compound; case; functional; remark; mean on-site electrostatic potential of the top layer with respect to that of the bottom layer [mV]
a parallel bilayer of MoSi2N4 in AbBcBbA BcCaCcB stacking; at -2% biaxial strain, sites lettered from the bottom, anions in capitals; HSE06 on r²SCAN+rVV10 geometries; not checked against measurements; 96.8